Cs3Rb3O2Br2 (#69) by PBE (remark: doubtful: the gap is so narrow that the bands may be inverted) -> reciprocal of the direction-averaged inverse hole effective mass 0.814 m_0
Na2LiN3O6 (#44) by PBE (remark: doubtful) -> reciprocal of the direction-averaged inverse hole effective mass 4.539 m_0
Hf2TiS6 (#12) by r2SCAN+D3(BJ) -> reciprocal of the direction-averaged inverse hole effective mass 0.704 m_0
Bi4Sn3GeO14 (R-3m) by PBE -> reciprocal of the direction-averaged inverse hole effective mass 2.491 m_0
Al2PAs (#160) by PBE+D3 -> reciprocal of the direction-averaged inverse hole effective mass 0.277 m_0
BiSbS3 (Cm) by r2SCAN -> reciprocal of the direction-averaged inverse hole effective mass 2.083 m_0
WMoO6 (Pm) by optB88-vdW (remark: doubtful) -> reciprocal of the direction-averaged inverse hole effective mass 1.752 m_0
Si3Ge3N8 (#166) by LDA -> reciprocal of the direction-averaged inverse hole effective mass 0.661 m_0, maximum phonon frequency at Γ (simulation cell) 892.9 cm-1
Ge2BiSbS5 (#8) by PBEsol -> reciprocal of the direction-averaged inverse hole effective mass 0.319 m_0
ScInSe3 (#156) by PBE+D3(BJ) -> reciprocal of the direction-averaged inverse hole effective mass 0.401 m_0, shear modulus (VRH average) 16.92 GPa, Young's modulus E in the Hill approximation 44.04 GPa, single-crystal elastic constant C11 78.32 GPa, single-crystal elastic constant C12 28.64 GPa
Si2CO6 (C222) by PBEsol (remark: doubtful) -> reciprocal of the direction-averaged inverse hole effective mass 2.383 m_0
MgCdCr4Se8 (#216) by PBE+U -> reciprocal of the direction-averaged inverse hole effective mass 0.504 m_0, largest local spin magnetic moment μ_spin 3.231 μ_B
Mo2S3Se (#10), sheet, 1 layer by PBE+D3(BJ) -> reciprocal of the direction-averaged inverse hole effective mass 0.614 m_0
Ba2CaHf2ZrO9 (#38) by PBEsol (remark: doubtful) -> reciprocal of the direction-averaged inverse hole effective mass 1.267 m_0
CdHg3Br8 (#25) by PBE+D3(BJ) -> reciprocal of the direction-averaged inverse hole effective mass 0.662 m_0
BiSbBr6 (C2) by LDA -> reciprocal of the direction-averaged inverse hole effective mass 2.099 m_0, shear modulus (VRH average) 6.97 GPa, Young's modulus E in the Hill approximation 18.28 GPa, maximum phonon frequency at Γ (simulation cell) 190.1 cm-1
BaSrTiSnO6 (#216) by LDA (VWN) (remark: doubtful) -> reciprocal of the direction-averaged inverse hole effective mass 1.024 m_0
CdTiCl6 (C2) by PBE+D3(BJ) (remark: doubtful) -> reciprocal of the direction-averaged inverse hole effective mass 1.871 m_0
manganese disulphide (#2) by r2SCAN -> reciprocal of the direction-averaged inverse hole effective mass 1.251 m_0
boron nitride (#42), sheet, 1 layer by LDA -> reciprocal of the direction-averaged inverse hole effective mass 0.626 m_0
InGaS2 (P-3m1), sheet, 3 layers by PBEsol+D3 -> reciprocal of the direction-averaged inverse hole effective mass 4.870 m_0
cadmium thioindate (#82) by PBEsol -> reciprocal of the direction-averaged inverse hole effective mass 0.399 m_0; vs experiment: CdIn2S4 (Fd-3m): hole mass 0.3 m_e
Zn3CdS3Se (Cm) by optB88-vdW -> reciprocal of the direction-averaged inverse hole effective mass 0.330 m_0, mixing enthalpy with respect to Cm Zn4S3Se and Cm Cd4S3Se 17.97 meV per atom
Ga5P3As2 (#160) by r2SCAN+D4 -> reciprocal of the direction-averaged inverse hole effective mass 0.172 m_0
Zn2GeSiN4 (#7) by GLLB-SC -> reciprocal of the direction-averaged inverse hole effective mass 0.688 m_0
InGaAl2P3As (#8) by PBEsol -> reciprocal of the direction-averaged inverse hole effective mass 0.201 m_0
SbI3Cl3F5 (P1) by LDA (remark: doubtful) -> reciprocal of the direction-averaged inverse hole effective mass 5.128 m_0
WSSe (#160) by PBE+D3(BJ) -> reciprocal of the direction-averaged inverse hole effective mass 0.702 m_0
HfZrGe2O8 (#89) by r2SCAN+rVV10 (remark: doubtful) -> reciprocal of the direction-averaged inverse hole effective mass 2.071 m_0
Sn3GeSi4C8 (#160) by AM05 -> reciprocal of the direction-averaged inverse hole effective mass 0.451 m_0
Sc4AlInN6 (#65) by PBE (remark: doubtful) -> reciprocal of the direction-averaged inverse hole effective mass 0.367 m_0
W2SSe3 (#11), sheet, 2 layers by PBE+D3(BJ) (remark: doubtful) -> reciprocal of the direction-averaged inverse hole effective mass 1.192 m_0